Computed values

Hf₂Si₂O₅N₂ in non-crystalline form, one H2O molecule, lowest-energy interstitial site of one cell, centre 2.22 Å from the nearest pristine host atom, shortest contact with the host H···O 1.61 Å, static configuration by r²SCAN+rVV10 (remark: a learned potential made the glass; bonds of the glass change; for the intact gas, which may also react with the glass) → net molecular charge (Bader) -0.02 e, largest bond distance within the molecule 1.033 Å, Δr_max of the host atoms 0.62 Å, glass strain energy 0.78 eV
standard-density a-SiO₂ network prepared by the bond-switch technique, one HCl molecule, at one cell's bottleneck, in a ring of 9 Si and 9 O atoms, centred 1.92 Å from the nearest atom of the undisturbed glass, closest contact H to O 2.20 Å, at the transition state by r²SCAN+rVV10 (remark: the glass is a bond-switching model) → net molecular charge (Bader) 0.02 e, bond distance within the molecule 1.276 Å, Δr_max of the host atoms 0.71 Å, glass strain energy 0.82 eV
amorphous Nb2O5, one N2 molecule, at one cell's bottleneck, in a ring of 6 Nb and 6 O atoms, centred 1.72 Å from the nearest atom of the undisturbed glass, closest contact N to O 2.41 Å, at the transition state by r²SCAN+rVV10 (remark: a learned potential made the glass) → net molecular charge (Bader) -0.06 e, bond distance within the molecule 1.115 Å, Δr_max of the host atoms 0.80 Å, glass strain energy 0.95 eV